First-principles data

Crystal; Space group; System; Functional; Remark; Result; measured
Hf3ZrMoWN6; R3; -; r2SCAN+SOC; doubtful: it includes the strain energy of another functional's geometry; formation energy -1.10 eV per atom; -
Ti3AlC; Pm-3m; -; DFT (PBEsol); -; lattice constant a 4.141 Å; a = 4.15 Å (ordered fcc)
boron phosphide (BP); P6_3/mmc, no. 194; 2D form, N = 3 layers; DFT (PBE); -; electron affinity 4.85 eV; -
SnBiSbTe4; C2/m, no. 12; 2D form, N = 2 layers; DFT (PBE); -; ionization energy 4.81 eV; -
germanium monosulfide (GeS); -; 2D form; DFT (PBE); -; electron affinity 3.34 eV; -
HgZnSeTe; R3m; neutral Se-on-Hg antisite, 28-atom cell; DFT (PBEsol); -; "mean outward shift of the defect site's first shell of neighbours -0.094 Å; largest shift of a host atom 0.977 Å"; -
CsRbO6Cl2; R3m, no. 160; -; DFT (PBE); -; bulk modulus 9 GPa; -
gallium(II) sulfide (GaS); R-3m, no. 166; 2D form, N = 2 layers; vdW-DF-C09; -; cleavage energy 0.40 J/m²; -
YLaSb2Te2; P4mm; neutral Te interstitial, 24-atom cell; DFT (PBE); doubtful; density of states within about 0.4 eV of the Fermi level 0.269 states/eV per atom; -
Mg3Ni18Pt2B6; Cm, no. 8; long dopant–dopant distance; DFT (PBEsol); doubtful; density of states within about 0.4 eV of the Fermi level 0.723 states/eV per atom; -
(001)-oriented α-tungsten disilicide surface; -; 7.9 Å thick layer; DFT (PBEsol); doubtful: it includes the strain energy of another functional's geometry; surface energy 2.72 J/m²; -
2H-tungsten ditelluride; P6_3/mmc, no. 194; -; PET-MAD-S 1.6 (machine-learned potential); doubtful: it includes the strain energy of another functional's geometry; formation energy -0.07 eV per atom; WTe2 (Pmn21): formation enthalpy -38 kJ/mol (single crystal, 298.15 K, fluorine combustion calorimetry)
CuAu-ordered InGaP2; P-4m2; -; DFT (PBE); -; volume 23.7 Å³ per atom; -
(101)-oriented KInTe2 surface; I4/mcm, no. 140; 5.7 Å thick layer; PET-OMat-S (machine-learned potential); -; surface energy 0.10 J/m²; -
MoSSe; P3m1, no. 156; vanadium on the molybdenum site (site 3 of 4), 25% V doping; PBE+D2; doubtful: the moment doesn't fit the electron count, so bands are partly filled on this k-mesh; "net spin moment of the cell 0.817 μB; largest spin moment on one atom 0.703 μB"; -
lithium iodate (LiIO3); P6_3, no. 173; N_O center, 16.7% N doping; DFT (PBEsol); -; "lattice constant a 5.399 Å; lattice constant c 4.936 Å; mean distance from the doped site to its 3 nearest neighbours 2.090 Å; change in volume per atom -1.203 %"; -
SnSi5Ge6; Pm, no. 6; -; DFT (PBE); -; "lattice constant a 6.978 Å; lattice constant b 4.025 Å; lattice constant c 9.867 Å"; -
Al2GaNb3N8; Pm, no. 6; -; PBE0; doubtful: it includes the strain energy of another functional's geometry; energy of mixing from Ga3Nb3N8 and Al3Nb3N8 in the Pm structure -0.856 meV/atom; -
GeSi3C4; P3m1, no. 156; B_C center (site 1 of 4), substitution level 1/16; DFT-LDA; doubtful: it includes the strain energy of another functional's geometry; substitution energy 1.97 eV; -
Ca4PAsI2; C2/m, no. 12; -; DFT-LDA; -; hole mass (harmonic mean over directions) 0.616 m_e; -
CuSnO2; -; 2D form; PET-OMat-S (machine-learned potential); doubtful: the cell and its end members may not have kept one structure; energy of mixing from SnO and CuO as such sheets 24.85 meV/atom; -
Ge3Si3N8; Cc, no. 9; -; r2SCAN meta-GGA; doubtful: it includes the strain energy of another functional's geometry; formation energy -0.71 eV per atom; -
TiNbSi4; Amm2, no. 38; -; DFT (PBE); -; "lattice constant a 3.596 Å; lattice constant b 3.553 Å; lattice constant c 13.78 Å; density 4.775 g/cm³; mean distance to the nearest neighbour 2.518 Å; shortest distance between two atoms 2.418 Å"; -
AuGe2; Fm-3m; (311) surface, 5.6 Å film; DFT (PBEsol); -; "mean distance to the nearest neighbour 2.572 Å; distance between the film's outermost nuclei 4.498 Å; shortest distance between two atoms 2.534 Å"; -
Tl2VCS; P-6m2; (11-20) surface, 6.9 Å film; DFT-LDA; -; magnetic moment 0.18 μB per atom; -
cubic Laves phase YIr2; -; -; DFT (PBEsol); -; lattice constant a 7.495 Å; a = 7.526 Å (MgCu2 type (C15))
Sn2SiGeSe6S2; -; sheet; HSE06@PBE; -; calculated band gap 0.90 eV; -
AuGaAl; -; (110)-cut slab, thickness ~11 Å, Sn replacing the outermost Al atoms; DFT (PBEsol); -; density of states within about 0.2 eV of the Fermi level 0.358 states/eV per atom; -
MgCu2-type BaPd2; -; -; vdW-DF-cx; -; density of states within about 0.4 eV of the Fermi level 0.286 states/eV per atom; -
(001)-oriented Ge2Si3 surface; C2/m, no. 12; 16.0 Å layer with hydrogen surface passivation; AM05; -; ionization energy 4.57 eV; -
MgCd2S3; Pmn2_1, no. 31; -; r2SCAN meta-GGA; -; "lattice constant a 4.105 Å; lattice constant b 12.33 Å; lattice constant c 5.797 Å; density 3.909 g/cm³; mean distance to the nearest neighbour 2.493 Å; shortest distance between two atoms 2.444 Å"; -
CsKH2F4; I422, no. 97; neutral Cs_K center, biaxially strained by +1.6% in the (001) plane, supercell of 32 atoms, pure-element chemical potentials; SevenNet-l3i5 (machine-learned potential); -; formation energy -0.16 eV; -